rVV10 predicts that ordered Rb<sub>0.5</sub>K<sub>0.5</sub>AlH<sub>4</sub> in Cmmm, #65 has a hole effective mass (harmonic mean over directions) of 0.940 m_0.